DFT results

DFT (LDA) predicts that BClBrI [P21/m] has an effective mass of electrons of 1.81 m₀.